Calculated properties

adsorbed HCN on Si–Ti-terminated C54-TiSi₂(131) (lattice constants ordered a < b < c) was studied in r2SCAN+rVV10//rev-vdW-DF2 (remark: the same calculation in rev-vdW-DF2 missed its lab check; the surface itself rearranges), where its energy of adsorption (negative = exothermic) equals -2.20 eV and its E_form (ref. CH₄(g), NH₃(g), H₂(g)) equals 1.38 eV. Within optB88-vdW//rev-vdW-DF2, CH₂CHCHO on the (0001) surface of ruthenium (remark: the same calculation in rev-vdW-DF2 missed its lab check) is found to have an energy of adsorption (negative = exothermic) of -2.28 eV and an E_form (ref. CH₄(g), H₂O(g), H₂(g)) of 2.21 eV. SiHMe3 adsorbed on fluorinated monoclinic HfO2(-111), with 18.3 F per nm² (associative (non-dissociative) adsorption at 0.76 nm⁻²) was studied in r2SCAN+rVV10 (remark: not checked against measurements; the surface is metastable, as it has a lower form; a bond of the surface opens), where its adsorption energy, defined as E(adsorbate/surface) − E(surface) − E(free adsorbate) equals -0.84 eV. Within r2SCAN+rVV10, atomic N adsorbed on Si0.5Ge0.5(100)-(2×1), with one H on each dimer atom (coverage 0.82 per nm²) (remark: not checked against measurements; one random arrangement of the alloy; at best metastable, as a reacted form is lower in r2SCAN+rVV10; a bond of the surface opens) is found to have an adsorption energy, defined as E(adsorbate/surface) − E(surface) − E(free adsorbate) of -4.24 eV and an adsorption energy with respect to 1/2 N₂(g) of 0.55 eV. Within HSE06-D3//r2SCAN+rVV10, HfCp2Cl2 adsorbed on Si(100)-(2×1), with one H on each dimer atom (coverage 0.85 per nm², intact) (remark: not checked against measurements) is found to have an adsorption energy, defined as E(adsorbate/surface) − E(surface) − E(free adsorbate) of -0.75 eV. Within rev-vdW-DF2, Mo(CO)6 adsorbed on bare β-Mo2N(001) (coverage 0.69 per nm², intact) (remark: the same calculation in r2SCAN+rVV10 missed its lab check; the surface is metastable, as it has a lower form; at best metastable, as a reacted form is lower in r2SCAN+rVV10) is found to have an adsorption energy, defined as E(adsorbate/surface) − E(surface) − E(free adsorbate) of -3.17 eV. cyclo[CH2CH2CH2CH2CH2] adsorbed on Si-terminated ZrSi2(021) (axes c < a < b) was studied in r2SCAN+rVV10//rev-vdW-DF2 (remark: the same calculation in rev-vdW-DF2 missed its lab check), where its energy of adsorption (negative = exothermic) equals -0.42 eV and its formation energy w.r.t. CH₄(g) + H₂(g) equals 3.51 eV. Si(nPr)Cl3 adsorbed on hydroxylated α-Al2O3(0001), with 15.3 bridging OH per nm² (associative (non-dissociative) adsorption at 0.73 nm⁻²) was studied in rev-vdW-DF2//r2SCAN+rVV10 (remark: not checked against measurements), where its adsorption energy, defined as E(adsorbate/surface) − E(surface) − E(free adsorbate) equals -0.63 eV. Within rev-vdW-DF2, AlH2Br adsorbed on Mo(110) (remark: this method missed its lab check; some starts fell apart, so it may be short-lived) is found to have an energy of adsorption (negative = exothermic) of -3.13 eV and a formation energy with Al(s), HBr(g) and H₂(g) as reference states of -3.30 eV. HfF4 adsorbed on dried amorphous SiO2, with strained, exposed Si and 1.4 free OH per nm² (coverage 0.69 per nm², intact) was studied in ωB97M-V//r2SCAN+rVV10 (remark: the same calculation in r2SCAN+rVV10 missed its lab check; partly dissociated, with a bond stretched by over 18%; one small patch, and a learned potential made the glass; the surface is metastable, as it has a lower form; at best metastable, as a reacted form is lower in r2SCAN+rVV10), where its adsorption energy, defined as E(adsorbate/surface) − E(surface) − E(free adsorbate) equals -2.62 eV. Within r2SCAN+rVV10, SF₆ on hydroxylated monoclinic ZrO₂(-111) with 4.5 bridging OH per nm² (associative (non-dissociative) adsorption at 0.75 nm⁻²) (remark: not checked against measurements) is found to have an adsorption energy, defined as E(adsorbate/surface) − E(surface) − E(free adsorbate) of -0.42 eV. CH3 adsorbed on a free monolayer of MoS2 (coverage 0.72 per nm², intact) was studied in RPBE-D3//r2SCAN+rVV10 (remark: not checked against measurements; the gap nearly closes, so it's sensitive to the cell and method), where its adsorption energy, defined as E(adsorbate/surface) − E(surface) − E(free adsorbate) equals -0.22 eV.